Calculated properties

[HSE06] Bi6SSe2Te6, nanosheet (remark: doubtful: it includes the strain energy of another functional's geometry): E_mix (reference: Bi2Te2Se and Bi2Te2S sheets of the same type) = 2.376 meV atom⁻¹